Calculated properties

compound  space group  case  functional  result
InAl4P5  I-4  (100) facet, 17.5 Å slab  AM05  ionization potential 4.9 eV
WNiSi  -  thin film exposing the (001) face, around 10 Å in thickness, indices relative to the ordered structure's axes  HSEsol  work function 4.7 eV